Simulation summary

β-silicon nitride [P6₃/m], Siᵢ defect, net spin 0 μB at charge +2 and 1 μB at charge +1; r2SCAN + one-dimensional multiphonon theory with HSE06 coupling (remark: such values missed their lab check badly, and real capture can be far faster); direct multiphonon hole capture cross-section at 300 K, charge state +1: 3.1e-21 cm²
monoclinic hafnium oxide, Zr(Hf)-Hᵢ complex, net spin 1 μB at charge 0 and 0 μB at charge -1, in a metastable form at charge 0; HSE06 + one-dimensional multiphonon theory (remark: one charge is never the lowest (negative U); depends on where the coupling is taken; such values missed their lab check badly, and real capture can be far faster); electron-capture cross section of the 0 charge state at 300 K, direct multiphonon process: 4.2e-17 cm²; electron-capture cross section of the 0 charge state at 150 K, direct multiphonon process: 1.7e-17 cm²; electron-capture cross section of the 0 charge state at 450 K, direct multiphonon process: 9.6e-17 cm²; direct multiphonon electron capture coefficient at 300 K for the defect in charge state 0: 3.9e-10 cm³/s; apparent activation energy for thermally activated electron capture, from σ_n(T) near 300 K, capture at charge 0: 0.05 eV
wurtzite GaN [P63mc], vacancy of N, net spin 1 μB at charge +2 and 0 μB at charge +1; r2SCAN + one-dimensional multiphonon theory with HSE06 coupling (remark: one charge is never the lowest (negative U); one charge would lose its carrier to a band; from an extrapolated curve; other routes probably dominate; such values missed their lab check badly, and real capture can be far faster); electron-capture cross section of the +2 charge state at 300 K, direct multiphonon process: 1e-20 cm²
Si (silicon), Pd(Si)-Hᵢ complex, net spin 0 μB at charge +1 and 1 μB at charge 0; r2SCAN + one-dimensional multiphonon theory with HSE06 coupling (remark: the carrier changes its orbital on the way; from an extrapolated curve; other routes probably dominate; such values missed their lab check badly, and real capture can be far faster); electron-capture cross section of the +1 charge state at 300 K, direct multiphonon process: 1.1e-21 cm²
InGaZnO₄ (IGZO) [P2/m], Si(Ga)-V(O) complex, with its cations ordered, on the O site with 1 Ga + 3 In neighbours at a mean 2.15 Å, net spin 1 μB at charge +2 and 0 μB at charge +1, in a metastable form at charge +1; r2SCAN + one-dimensional multiphonon theory with HSE06 coupling (remark: one charge is never the lowest (negative U); the pair isn't bound at some charges; other routes probably dominate; such values missed their lab check badly, and real capture can be far faster); direct multiphonon hole capture cross-section at 300 K, charge state +1: 7.7e-24 cm²
4H-SiC [P63mc], vacancy of C next to a vacancy of Si, on the hexagonal site of C and the quasi-cubic site of Si, net spin 0 μB at charge -2 and 1 μB at charge -3; DD-r2SCAN + one-dimensional multiphonon theory with HSE06 coupling (remark: such values missed their lab check badly, and real capture can be far faster); electron-capture cross section of the -2 charge state at 300 K, direct multiphonon process: 3.9e-18 cm²